Relaxed structures from a DFT study of interstitial O at the C core of the basal 90° Shockley partial in SiC (P63mc)

They can include metastable forms and reference structures, such as a clean host or a free molecule. Learned potentials proposed many of the starting structures, and made any amorphous part.

The defect in the dipole's cell (C448OSi448, charge +1, net moment 1 μB), relaxed in r2SCAN:
897
Lattice="19.5527 -20.1928 -1.5565 17.7566 20.1928 1.5522 0 0 12.3107" pbc="T T T"
Si 8.956 -2.362 -0.116
C 17.583 -17.964 -0.021
Si 19.374 -17.344 -0.018
C 19.461 -15.451 -0.017
Si 15.943 -14.792 -0.015
Si 21.25 -14.828 -0.018
C 15.972 -12.9 -0.013
C 21.288 -12.925 -0.017
Si 14.208 -12.269 -0.011
Si 19.515 -12.288 -0.016
Si 24.86 -12.322 -0.019
C 14.204 -10.393 -0.008
C 19.521 -10.396 -0.013
C 24.869 -10.409 -0.016
Si 12.428 -9.783 -0.005
Si 17.742 -9.762 -0.01
Si 23.086 -9.762 -0.015
Si 28.433 -9.763 -0.017
C 12.405 -7.906 -0.004
C 17.716 -7.868 -0.008
C 23.074 -7.85 -0.011
C 28.44 -7.834 -0.011
Si 8.873 -7.346 -0.008
Si 14.165 -7.273 -0.003
Si 19.487 -7.24 -0.01
Si 24.856 -7.202 -0.011
Si 30.231 -7.205 -0.019
C 8.873 -5.485 -0.016
C 14.118 -5.393 0.001
C 19.43 -5.35 -0.009
C 24.826 -5.29 -0.006
C 30.256 -5.288 -0.024
Si 10.63 -4.875 0.003
Si 5.387 -4.828 -0.012
Si 15.866 -4.742 -0.003
Si 21.198 -4.708 -0.011
Si 32.076 -4.688 -0.015
Si 26.615 -4.62 0.028
C 10.632 -3.041 0.012
C 5.456 -2.947 -0.016
C 15.761 -2.849 0.001
C 21.082 -2.812 -0.015
C 32.159 -2.782 -0.021
Si 3.754 -2.249 0
Si 13.976 -2.245 0.007
Si 19.265 -2.197 -0.01
Si 24.64 -2.118 0.009
Si 30.371 -2.106 -0.033
C 3.971 -0.353 0.023
C 13.779 -0.356 0.016
C 19.064 -0.312 -0.013
C 36.002 -0.304 -0.016
Si 11.983 0.236 0.046
Si 5.788 0.256 0.044
C 26.561 -2.686 0.088
Si 27.172 0.537 0.368
Si 9.389 0.256 1.102
Si 25.081 0.532 1.401
C 9.018 2.127 1.414
C 20.237 -17.984 1.525
C 22.128 -15.473 1.522
C 16.81 -15.43 1.522
Si 23.93 -14.863 1.519
Si 18.588 -14.807 1.521
C 23.959 -12.951 1.52
C 13.328 -12.876 1.529
C 18.625 -12.911 1.523
Si 16.858 -12.277 1.525
Si 22.183 -12.301 1.522
C 11.549 -10.402 1.535
C 16.859 -10.392 1.528
C 22.193 -10.4 1.524
C 27.541 -10.415 1.522
Si 9.771 -9.806 1.535
Si 15.083 -9.768 1.532
Si 20.409 -9.763 1.526
Si 25.762 -9.76 1.523
C 9.759 -7.937 1.531
C 15.056 -7.882 1.535
C 20.389 -7.863 1.529
C 25.76 -7.837 1.527
Si 11.522 -7.316 1.542
Si 16.82 -7.251 1.532
Si 22.166 -7.229 1.528
Si 27.546 -7.19 1.532
C 6.25 -5.461 1.524
C 16.764 -5.364 1.534
C 22.115 -5.333 1.529
C 27.553 -5.27 1.544
Si 8.013 -4.85 1.508
Si 13.228 -4.773 1.54
Si 18.522 -4.724 1.531
Si 23.889 -4.679 1.531
Si 29.38 -4.656 1.53
C 8.057 -2.955 1.475
C 2.866 -2.882 1.536
C 13.14 -2.878 1.55
C 18.408 -2.831 1.53
C 23.773 -2.784 1.533
C 29.451 -2.759 1.529
Si 6.316 -2.365 1.518
Si 11.363 -2.295 1.545
Si 16.61 -2.211 1.536
Si 21.937 -2.177 1.529
Si 33.111 -2.172 1.523
C 1.321 -0.322 1.538
C 16.416 -0.324 1.538
C 21.695 -0.294 1.526
C 33.358 -0.279 1.495
Si 3.116 0.294 1.544
Si 14.617 0.301 1.547
Si 19.899 0.328 1.534
Si 35.158 0.337 1.517
Si 29.926 0.396 1.521
C 3.361 2.183 1.542
C 14.41 2.193 1.53
C 19.733 2.22 1.537
C 24.916 2.385 1.55
Si 5.195 2.786 1.54
Si 10.793 2.795 1.505
Si 16.177 2.834 1.534
Si 21.477 2.863 1.537
Si 31.861 2.897 1.54
C 5.262 4.683 1.536
C 10.712 4.683 1.525
C 16.084 4.722 1.536
C 21.403 4.748 1.544
C 31.925 4.784 1.541
Si 7.075 5.279 1.528
Si 12.491 5.337 1.534
Si 17.853 5.36 1.539
Si 28.431 5.461 1.548
C 7.089 7.208 1.535
C 12.455 7.24 1.538
C 17.806 7.253 1.541
C 28.43 7.327 1.546
Si 10.662 7.859 1.535
Si 16.022 7.877 1.539
Si 21.345 7.883 1.546
C 10.66 9.774 1.54
C 16.008 9.769 1.541
C 21.328 9.761 1.546
C 26.644 9.777 1.55
Si 14.231 10.408 1.54
Si 19.556 10.392 1.544
Si 24.867 10.378 1.548
C 24.862 12.247 1.546
C 14.248 12.312 1.544
C 19.565 12.282 1.545
Si 16.035 12.931 1.544
Si 21.338 12.889 1.546
C 16.087 14.824 1.546
C 21.373 14.769 1.546
Si 17.879 15.446 1.547
C 17.991 17.343 1.548
Si 16.244 17.994 1.546
C 11.494 -5.449 1.551
Si 27.658 -2.093 1.605
C 6.544 -0.488 1.578
C 11.121 -0.404 1.578
C 30.087 2.291 1.556
Si 26.667 2.991 1.601
C 26.67 4.847 1.574
Si 23.154 5.401 1.552
C 23.122 7.28 1.551
Si 26.654 7.915 1.554
C 28.156 -0.239 1.735
C 7.927 -0.262 2.09
Si 24.681 -2.122 3.041
C 24.412 -0.239 2.998
C 30.819 -0.247 3.011
Si 22.557 0.358 3.046
Si 32.562 0.363 3.047
Si 8.007 2.619 3.013
C 17.577 -17.963 3.059
Si 19.369 -17.341 3.06
C 19.457 -15.448 3.06
Si 15.952 -14.778 3.063
Si 21.246 -14.826 3.058
C 15.978 -12.892 3.065
C 21.285 -12.924 3.059
Si 14.21 -12.271 3.069
Si 19.513 -12.288 3.062
Si 24.863 -12.323 3.055
C 14.205 -10.395 3.071
C 19.52 -10.395 3.065
C 24.87 -10.409 3.061
Si 12.43 -9.785 3.074
Si 17.741 -9.763 3.068
Si 23.086 -9.762 3.063
Si 28.434 -9.761 3.062
C 12.41 -7.91 3.076
C 17.715 -7.869 3.07
C 23.075 -7.85 3.066
C 28.44 -7.833 3.072
Si 8.874 -7.344 3.064
Si 14.166 -7.27 3.073
Si 19.487 -7.241 3.068
Si 24.857 -7.203 3.066
Si 30.231 -7.205 3.073
C 8.863 -5.475 3.061
C 14.119 -5.386 3.076
C 19.429 -5.351 3.07
C 24.829 -5.293 3.067
C 30.258 -5.289 3.081
Si 5.385 -4.854 3.066
Si 10.604 -4.824 3.076
Si 15.867 -4.738 3.073
Si 21.196 -4.709 3.068
Si 32.082 -4.695 3.071
Si 26.618 -4.622 3.073
C 5.46 -2.988 3.06
C 10.541 -2.924 3.088
C 15.761 -2.844 3.075
C 21.076 -2.817 3.068
C 32.178 -2.801 3.075
C 26.569 -2.69 3.076
Si 8.761 -2.422 3.116
Si 3.756 -2.268 3.074
Si 13.977 -2.228 3.078
Si 19.261 -2.198 3.071
Si 30.408 -2.11 3.066
C 3.934 -0.369 3.085
C 13.765 -0.34 3.083
C 19.049 -0.314 3.068
C 35.995 -0.303 3.069
Si 5.707 0.221 3.07
Si 0.495 0.318 3.085
Si 11.956 0.279 3.079
Si 17.256 0.317 3.076
C 6.099 2.095 3.064
C 11.722 2.169 3.058
C 17.081 2.21 3.074
C 22.36 2.245 3.079
C 32.713 2.258 3.072
C 27.531 2.378 3.147
Si 2.494 2.824 3.083
Si 13.501 2.819 3.07
Si 18.837 2.846 3.074
Si 24.077 2.927 3.1
Si 34.488 2.873 3.07
Si 29.281 3.001 3.091
C 7.992 4.581 3.053
C 13.407 4.708 3.073
C 18.751 4.732 3.078
C 24.037 4.799 3.101
C 29.304 4.855 3.082
Si 9.781 5.284 3.063
Si 15.182 5.353 3.076
Si 20.51 5.372 3.081
Si 25.788 5.444 3.109
Si 31.074 5.441 3.08
C 9.766 7.209 3.073
C 15.135 7.251 3.079
C 20.468 7.26 3.083
C 25.773 7.311 3.096
Si 7.985 7.858 3.071
Si 13.347 7.876 3.077
Si 18.689 7.878 3.081
Si 23.997 7.899 3.09
Si 29.313 7.924 3.086
C 13.336 9.776 3.08
C 18.671 9.763 3.082
C 23.983 9.766 3.086
Si 11.555 10.423 3.079
Si 16.898 10.401 3.081
Si 22.21 10.384 3.085
C 11.566 12.345 3.083
C 16.913 12.297 3.083
C 22.213 12.265 3.084
Si 18.691 12.913 3.084
Si 23.987 12.86 3.081
Si 13.363 12.954 3.082
C 18.74 14.802 3.085
C 13.406 14.853 3.082
Si 20.521 15.415 3.085
Si 15.214 15.468 3.084
C 15.321 17.366 3.084
Si 18.891 17.974 3.088
Si 27.877 0.565 3.441
C 8.111 -0.625 3.529
C 6.701 -0.58 4.431
Si 29.97 0.543 4.469
C 20.238 -17.981 4.594
C 22.128 -15.472 4.593
C 16.807 -15.431 4.601
Si 23.93 -14.862 4.586
Si 18.586 -14.808 4.6
C 23.96 -12.95 4.592
C 13.325 -12.883 4.608
C 18.624 -12.911 4.602
Si 16.858 -12.277 4.605
Si 22.182 -12.3 4.597
C 11.55 -10.403 4.611
C 16.858 -10.392 4.607
C 22.193 -10.399 4.601
C 27.541 -10.415 4.597
Si 9.773 -9.807 4.609
Si 15.083 -9.766 4.609
Si 20.41 -9.762 4.604
Si 25.762 -9.759 4.6
C 9.761 -7.94 4.604
C 15.056 -7.879 4.611
C 20.391 -7.861 4.606
C 25.759 -7.835 4.605
Si 11.52 -7.308 4.609
Si 16.82 -7.25 4.61
Si 22.168 -7.225 4.605
Si 27.542 -7.18 4.611
C 6.233 -5.492 4.612
C 11.49 -5.431 4.608
C 16.763 -5.363 4.612
C 22.122 -5.327 4.606
C 27.531 -5.246 4.623
Si 7.999 -4.936 4.623
Si 13.23 -4.767 4.611
Si 18.521 -4.723 4.609
Si 23.9 -4.671 4.604
Si 29.334 -4.605 4.606
C 8.01 -3.099 4.648
C 2.877 -2.882 4.619
C 13.142 -2.872 4.614
C 18.404 -2.83 4.61
C 23.807 -2.769 4.596
C 29.333 -2.63 4.602
Si 6.314 -2.408 4.6
Si 11.375 -2.278 4.609
Si 16.606 -2.21 4.614
Si 21.948 -2.174 4.6
Si 33.121 -2.173 4.605
C 11.129 -0.384 4.615
C 1.358 -0.324 4.631
C 16.408 -0.323 4.617
C 21.695 -0.294 4.576
C 33.358 -0.28 4.602
Si 9.338 0.189 4.612
Si 3.179 0.287 4.645
Si 14.608 0.305 4.621
Si 19.897 0.328 4.597
Si 35.155 0.339 4.611
Si 25.121 0.385 4.597
C 9 2.047 4.594
C 3.385 2.176 4.62
C 14.416 2.197 4.614
C 19.727 2.22 4.613
C 24.963 2.283 4.631
C 30.144 2.393 4.619
Si 5.229 2.76 4.609
Si 10.797 2.775 4.601
Si 16.181 2.835 4.615
Si 21.47 2.864 4.615
Si 31.894 2.94 4.613
C 5.275 4.666 4.61
C 10.704 4.666 4.606
C 16.087 4.723 4.616
C 21.4 4.749 4.62
C 26.668 4.834 4.65
C 31.944 4.813 4.616
Si 7.085 5.268 4.59
Si 12.492 5.331 4.611
Si 17.855 5.361 4.618
Si 23.147 5.413 4.628
Si 28.431 5.45 4.632
C 7.091 7.203 4.604
C 12.453 7.237 4.615
C 17.807 7.254 4.62
C 23.118 7.288 4.627
C 28.429 7.32 4.627
Si 10.663 7.861 4.612
Si 16.024 7.878 4.619
Si 21.343 7.885 4.623
Si 26.654 7.914 4.632
C 10.661 9.775 4.616
C 16.009 9.77 4.62
C 21.326 9.762 4.622
C 26.644 9.776 4.626
Si 14.232 10.411 4.619
Si 19.554 10.391 4.622
Si 24.867 10.378 4.624
C 24.861 12.249 4.622
C 14.248 12.315 4.621
C 19.562 12.279 4.622
Si 16.035 12.931 4.622
Si 21.334 12.882 4.623
C 16.087 14.825 4.623
C 21.369 14.76 4.624
Si 17.88 15.447 4.625
C 17.993 17.345 4.629
Si 16.243 17.994 4.626
Si 27.378 -2.065 4.671
Si 26.673 2.973 4.674
C 26.896 -0.233 4.796
C 17.582 -17.963 6.132
Si 19.374 -17.341 6.133
C 19.46 -15.449 6.136
Si 15.942 -14.791 6.14
Si 21.249 -14.827 6.133
C 15.972 -12.9 6.142
C 21.287 -12.925 6.136
Si 14.208 -12.269 6.145
Si 19.514 -12.288 6.139
Si 24.858 -12.317 6.129
C 14.203 -10.392 6.147
C 19.521 -10.395 6.142
C 24.868 -10.406 6.137
Si 12.428 -9.782 6.15
Si 17.742 -9.762 6.145
Si 23.085 -9.76 6.14
Si 28.433 -9.762 6.137
C 17.716 -7.868 6.147
C 23.074 -7.849 6.144
C 28.44 -7.834 6.144
Si 14.164 -7.268 6.149
Si 19.487 -7.24 6.146
Si 24.856 -7.202 6.145
Si 30.231 -7.205 6.136
C 8.885 -5.521 6.148
C 19.43 -5.349 6.147
C 24.826 -5.289 6.15
C 30.256 -5.289 6.132
Si 21.198 -4.707 6.145
Si 32.075 -4.688 6.141
C 21.081 -2.811 6.141
C 32.158 -2.782 6.134
Si 8.847 -2.48 6.137
Si 19.263 -2.196 6.147
Si 30.37 -2.106 6.123
O 8.889 -0.623 6.107
C 19.056 -0.311 6.148
C 24.235 -0.263 6.101
C 36.01 -0.304 6.141
C 30.64 -0.214 6.076
Si 22.493 0.349 6.126
Si 32.493 0.374 6.119
C 6.168 2.089 6.139
C 11.729 2.164 6.147
C 22.351 2.244 6.149
Si 8.014 2.698 6.108
Si 2.494 2.827 6.149
C 7.992 4.619 6.128
Si 9.784 5.293 6.143
Si 7.984 7.858 6.144
C 12.405 -7.903 6.15
Si 8.883 -7.371 6.15
C 14.115 -5.384 6.151
Si 5.387 -4.848 6.154
Si 10.622 -4.847 6.15
Si 15.865 -4.738 6.15
Si 26.615 -4.62 6.184
C 5.467 -2.964 6.16
C 10.588 -2.954 6.152
C 15.756 -2.844 6.152
C 26.561 -2.685 6.244
Si 3.779 -2.257 6.156
Si 13.971 -2.233 6.155
Si 24.64 -2.118 6.165
C 4.128 -0.37 6.162
C 13.756 -0.346 6.16
Si 6.069 0.179 6.157
Si 0.498 0.321 6.153
Si 11.967 0.279 6.167
Si 17.247 0.316 6.159
C 17.078 2.209 6.158
C 32.701 2.26 6.15
C 27.519 2.354 6.225
Si 13.503 2.818 6.154
Si 18.836 2.843 6.155
Si 24.072 2.932 6.153
Si 29.272 2.949 6.173
Si 34.483 2.871 6.151
C 13.404 4.706 6.153
C 18.75 4.73 6.158
C 24.034 4.801 6.159
C 29.298 4.823 6.168
Si 15.181 5.351 6.155
Si 20.51 5.371 6.16
Si 25.788 5.441 6.182
Si 31.067 5.429 6.158
C 9.769 7.213 6.151
C 15.134 7.249 6.157
C 20.468 7.259 6.162
C 25.773 7.31 6.172
Si 13.346 7.872 6.156
Si 18.689 7.877 6.16
Si 23.997 7.898 6.167
Si 29.313 7.924 6.163
C 13.337 9.772 6.158
C 18.671 9.762 6.161
C 23.983 9.765 6.164
Si 11.557 10.418 6.157
Si 16.898 10.4 6.16
Si 22.207 10.378 6.163
C 11.572 12.333 6.161
C 16.913 12.297 6.161
C 22.205 12.255 6.163
Si 23.977 12.84 6.164
Si 18.692 12.912 6.162
Si 13.365 12.951 6.162
C 13.412 14.849 6.165
C 18.742 14.802 6.163
Si 20.525 15.414 6.166
Si 15.217 15.466 6.163
C 15.328 17.364 6.165
Si 18.901 17.973 6.17
Si 27.172 0.537 6.523
C 8.023 -3.08 7.639
C 33.357 -0.279 7.649
Si 9.344 0.2 7.603
Si 25.082 0.533 7.556
C 8.985 2.066 7.613
C 20.24 -17.983 7.67
C 22.129 -15.474 7.669
C 16.811 -15.429 7.677
Si 23.929 -14.862 7.661
Si 18.589 -14.807 7.675
C 13.329 -12.877 7.684
C 18.626 -12.911 7.678
C 23.96 -12.95 7.668
Si 16.859 -12.277 7.68
Si 22.183 -12.301 7.674
C 11.55 -10.405 7.689
C 16.859 -10.392 7.683
C 22.192 -10.399 7.679
C 27.541 -10.414 7.675
Si 9.774 -9.811 7.693
Si 15.083 -9.768 7.685
Si 20.409 -9.763 7.681
Si 25.76 -9.759 7.677
C 9.763 -7.945 7.693
C 15.056 -7.881 7.686
C 20.388 -7.862 7.684
C 25.76 -7.837 7.682
Si 11.52 -7.309 7.692
Si 16.82 -7.25 7.686
Si 22.165 -7.228 7.683
Si 27.546 -7.19 7.688
C 6.236 -5.483 7.693
C 11.49 -5.432 7.693
C 16.763 -5.363 7.688
C 22.114 -5.333 7.685
C 27.553 -5.27 7.699
Si 8.004 -4.925 7.672
Si 13.23 -4.77 7.692
Si 18.521 -4.723 7.686
Si 23.889 -4.678 7.687
Si 29.38 -4.656 7.685
C 2.877 -2.878 7.691
C 13.14 -2.874 7.695
C 18.403 -2.829 7.685
C 23.772 -2.784 7.688
C 29.451 -2.759 7.685
Si 6.332 -2.387 7.713
Si 11.372 -2.284 7.701
Si 16.601 -2.21 7.692
Si 21.936 -2.176 7.685
Si 33.11 -2.171 7.677
C 11.115 -0.391 7.708
C 1.364 -0.322 7.677
C 16.383 -0.325 7.702
C 21.694 -0.294 7.682
Si 3.187 0.289 7.675
Si 14.565 0.297 7.719
Si 19.897 0.328 7.691
Si 35.157 0.338 7.668
Si 29.925 0.397 7.676
C 3.377 2.179 7.677
C 14.399 2.189 7.702
C 19.732 2.22 7.693
C 30.086 2.291 7.711
C 24.916 2.385 7.705
Si 5.21 2.765 7.666
Si 10.779 2.769 7.677
Si 16.171 2.829 7.698
Si 21.477 2.863 7.693
Si 31.861 2.897 7.695
C 5.268 4.672 7.671
C 10.699 4.662 7.686
C 16.08 4.718 7.696
C 21.403 4.747 7.7
C 26.67 4.847 7.73
C 31.925 4.784 7.696
Si 7.07 5.296 7.659
Si 12.485 5.326 7.692
Si 17.85 5.358 7.697
Si 23.154 5.4 7.707
Si 28.431 5.46 7.704
C 7.086 7.218 7.678
C 12.451 7.232 7.693
C 17.804 7.251 7.698
C 23.122 7.279 7.706
C 28.43 7.326 7.701
Si 10.662 7.859 7.692
Si 16.021 7.875 7.698
Si 21.345 7.881 7.702
Si 26.654 7.914 7.709
C 10.66 9.774 7.695
C 16.008 9.767 7.699
C 21.327 9.757 7.702
C 26.645 9.778 7.704
Si 14.231 10.407 7.699
Si 19.555 10.39 7.7
Si 24.866 10.374 7.704
C 24.862 12.242 7.704
C 14.248 12.311 7.7
C 19.563 12.279 7.701
Si 16.035 12.93 7.701
Si 21.335 12.882 7.702
C 16.088 14.823 7.702
C 21.372 14.763 7.704
Si 17.881 15.445 7.703
C 17.995 17.341 7.705
Si 16.248 17.994 7.702
Si 27.658 -2.093 7.76
Si 26.668 2.991 7.756
C 6.745 -0.553 7.907
C 28.155 -0.239 7.891
C 8.228 -0.577 8.75
C 17.581 -17.964 9.212
Si 19.373 -17.343 9.211
C 19.46 -15.45 9.213
Si 15.954 -14.778 9.218
Si 21.25 -14.828 9.211
C 15.979 -12.892 9.22
C 21.288 -12.926 9.214
Si 14.21 -12.271 9.224
Si 19.515 -12.289 9.217
Si 24.858 -12.318 9.209
C 14.205 -10.394 9.226
C 19.52 -10.396 9.22
C 24.867 -10.406 9.216
Si 12.43 -9.785 9.226
Si 17.741 -9.764 9.223
Si 23.085 -9.761 9.218
Si 28.432 -9.763 9.219
C 12.409 -7.91 9.225
C 17.715 -7.869 9.225
C 23.074 -7.849 9.221
C 28.439 -7.834 9.227
Si 8.877 -7.351 9.23
Si 14.167 -7.274 9.225
Si 19.486 -7.241 9.223
Si 24.857 -7.203 9.221
Si 30.231 -7.205 9.229
C 8.868 -5.488 9.223
C 14.12 -5.393 9.225
C 19.428 -5.351 9.225
C 24.828 -5.293 9.222
C 30.258 -5.289 9.236
Si 5.389 -4.836 9.238
Si 10.605 -4.827 9.227
Si 15.866 -4.739 9.228
Si 21.195 -4.709 9.223
Si 32.082 -4.695 9.226
Si 26.618 -4.623 9.228
C 5.468 -2.957 9.25
C 10.553 -2.927 9.231
C 15.756 -2.845 9.229
C 21.074 -2.817 9.223
C 32.178 -2.801 9.229
C 26.569 -2.69 9.231
Si 8.779 -2.383 9.156
Si 3.76 -2.257 9.234
Si 13.967 -2.239 9.24
Si 19.258 -2.198 9.225
Si 24.681 -2.122 9.197
Si 30.408 -2.11 9.221
C 3.96 -0.359 9.238
C 19.044 -0.314 9.221
C 35.999 -0.302 9.213
C 24.413 -0.239 9.153
C 30.819 -0.247 9.166
Si 0.502 0.319 9.221
Si 17.247 0.315 9.231
Si 22.559 0.358 9.2
Si 32.562 0.363 9.201
C 6.074 2.12 9.207
C 11.675 2.13 9.241
C 17.081 2.207 9.232
C 22.361 2.245 9.233
C 32.714 2.258 9.227
Si 7.935 2.724 9.151
Si 2.497 2.823 9.223
Si 13.47 2.794 9.241
Si 18.836 2.844 9.23
Si 34.489 2.873 9.224
Si 29.281 3.001 9.246
C 7.963 4.638 9.184
C 13.387 4.688 9.232
C 18.75 4.73 9.234
C 29.305 4.854 9.238
Si 9.767 5.284 9.221
Si 15.17 5.342 9.235
Si 20.509 5.371 9.238
Si 31.074 5.44 9.236
C 9.764 7.208 9.228
C 15.128 7.243 9.235
C 20.467 7.259 9.24
Si 7.982 7.86 9.223
Si 13.34 7.866 9.235
Si 18.688 7.877 9.237
Si 23.997 7.898 9.245
Si 29.314 7.922 9.241
C 13.333 9.77 9.237
C 18.672 9.763 9.239
C 23.982 9.765 9.243
Si 11.554 10.422 9.235
Si 16.899 10.4 9.238
Si 22.207 10.379 9.241
C 11.566 12.344 9.238
C 16.914 12.297 9.239
C 22.207 12.257 9.241
Si 23.979 12.845 9.243
Si 18.692 12.913 9.24
Si 13.362 12.954 9.237
C 18.743 14.803 9.241
C 13.405 14.853 9.237
Si 20.525 15.417 9.242
Si 15.214 15.468 9.239
C 15.32 17.366 9.237
Si 18.902 17.975 9.239
C 13.689 -0.356 9.277
Si 5.747 0.232 9.271
Si 11.828 0.235 9.322
C 27.531 2.378 9.302
Si 24.077 2.927 9.255
C 24.037 4.799 9.256
Si 25.789 5.444 9.264
C 25.774 7.311 9.251
Si 27.877 0.565 9.596
Si 8.278 0.215 10.499
Si 29.971 0.543 10.625
Si 23.928 -14.857 10.748
C 8.03 -3.01 10.733
C 21.696 -0.295 10.729
Si 19.899 0.328 10.749
C 8.786 2.079 10.673
Si 7.068 5.294 10.746
C 20.235 -17.982 10.752
C 22.128 -15.471 10.751
C 16.81 -15.432 10.756
Si 18.589 -14.81 10.755
C 13.325 -12.883 10.763
C 18.626 -12.913 10.757
C 23.96 -12.947 10.75
Si 16.859 -12.278 10.76
Si 22.183 -12.3 10.754
C 11.55 -10.402 10.766
C 16.859 -10.392 10.763
C 22.192 -10.399 10.757
C 27.539 -10.417 10.755
Si 9.772 -9.807 10.769
Si 15.083 -9.767 10.764
Si 20.41 -9.762 10.759
Si 25.76 -9.76 10.756
C 9.76 -7.939 10.767
C 15.055 -7.881 10.766
C 20.39 -7.861 10.761
C 25.759 -7.836 10.761
Si 11.521 -7.315 10.761
Si 16.819 -7.251 10.765
Si 22.168 -7.226 10.761
Si 27.541 -7.181 10.766
C 6.244 -5.473 10.768
C 11.494 -5.446 10.758
C 16.762 -5.364 10.766
C 22.121 -5.328 10.761
C 27.531 -5.247 10.778
Si 8.002 -4.873 10.757
Si 13.238 -4.788 10.769
Si 18.52 -4.724 10.764
Si 23.9 -4.672 10.76
Si 29.334 -4.605 10.762
C 2.867 -2.876 10.77
C 13.166 -2.906 10.772
C 18.402 -2.831 10.765
C 23.807 -2.769 10.751
C 29.334 -2.63 10.757
Si 11.4 -2.356 10.796
Si 6.341 -2.306 10.783
Si 16.603 -2.212 10.769
Si 21.948 -2.175 10.754
Si 33.122 -2.172 10.758
Si 27.378 -2.066 10.826
C 6.531 -0.407 10.831
C 1.333 -0.321 10.771
C 16.401 -0.326 10.769
C 33.36 -0.28 10.754
Si 3.136 0.294 10.783
Si 14.594 0.295 10.782
Si 35.158 0.338 10.76
Si 25.122 0.385 10.752
C 3.366 2.183 10.769
C 14.409 2.187 10.769
C 19.73 2.22 10.766
C 24.963 2.284 10.786
C 30.145 2.393 10.774
Si 10.689 2.692 10.755
Si 5.198 2.786 10.764
Si 16.176 2.83 10.769
Si 21.472 2.864 10.769
Si 31.895 2.94 10.769
Si 26.674 2.973 10.83
C 10.662 4.622 10.764
C 5.262 4.684 10.759
C 16.082 4.718 10.771
C 21.401 4.749 10.775
C 26.668 4.834 10.805
C 31.945 4.813 10.772
Si 12.463 5.303 10.769
Si 17.851 5.358 10.773
Si 23.148 5.413 10.783
Si 28.431 5.449 10.787
C 7.086 7.217 10.759
C 12.441 7.22 10.771
C 17.805 7.252 10.775
C 23.118 7.287 10.783
C 28.43 7.319 10.782
Si 10.658 7.859 10.768
Si 16.02 7.874 10.773
Si 21.343 7.885 10.779
Si 26.655 7.913 10.788
C 10.659 9.773 10.772
C 16.008 9.767 10.775
C 21.326 9.761 10.78
C 26.644 9.775 10.784
Si 14.231 10.409 10.774
Si 19.555 10.392 10.778
Si 24.867 10.376 10.782
C 24.862 12.246 10.781
C 14.248 12.314 10.776
C 19.564 12.281 10.779
Si 16.035 12.931 10.777
Si 21.337 12.887 10.78
C 16.087 14.825 10.777
C 21.373 14.768 10.782
Si 17.88 15.448 10.778
C 17.993 17.346 10.777
Si 16.243 17.995 10.775
C 11.014 -0.522 10.963
C 26.896 -0.233 10.952
C 9.483 -0.541 11.647
C 30.642 -0.215 12.231
C 24.235 -0.263 12.256
Si 0.485 0.32 12.306
Si 17.258 0.316 12.305
Si 22.493 0.349 12.28
Si 32.496 0.373 12.274
C 6.086 2.141 12.319
C 11.703 2.13 12.287
C 17.083 2.208 12.307
C 22.352 2.244 12.304
C 32.703 2.259 12.306
Si 7.949 2.731 12.255
Si 2.49 2.829 12.31
Si 13.484 2.806 12.297
Si 18.839 2.843 12.308
Si 24.072 2.932 12.308
Si 29.272 2.949 12.329
Si 34.486 2.869 12.306
C 7.966 4.643 12.286
C 13.394 4.696 12.305
C 18.751 4.73 12.311
C 24.034 4.801 12.315
C 29.298 4.823 12.324
Si 9.769 5.29 12.299
Si 15.174 5.346 12.307
Si 20.51 5.371 12.315
Si 25.788 5.441 12.338
Si 31.067 5.429 12.314
C 9.765 7.212 12.305
C 15.131 7.245 12.311
C 20.468 7.26 12.317
C 25.773 7.309 12.328
Si 7.982 7.856 12.305
Si 13.342 7.868 12.307
Si 18.689 7.878 12.315
Si 23.996 7.898 12.323
Si 29.313 7.925 12.318
C 13.336 9.77 12.31
C 18.672 9.764 12.316
C 23.983 9.766 12.321
Si 11.556 10.417 12.312
Si 16.898 10.4 12.314
Si 22.209 10.383 12.318
C 11.572 12.333 12.316
C 16.913 12.298 12.316
C 22.21 12.262 12.318
Si 18.692 12.914 12.317
Si 23.983 12.854 12.319
Si 13.365 12.951 12.316
C 13.411 14.849 12.319
C 18.74 14.804 12.318
Si 20.521 15.42 12.32
Si 15.217 15.467 12.317
C 15.328 17.365 12.317
Si 18.892 17.976 12.32
C 27.519 2.354 12.381
